DFT results

With r2SCAN+D4, we obtain for K2CsOI (P4/mmm, tetragonal) (remark: doubtful: the cell and its end members may not have kept one structure) a formation energy referenced to the Pm-3m phases of K3OI and Cs3OI of 29.75 meV/atom.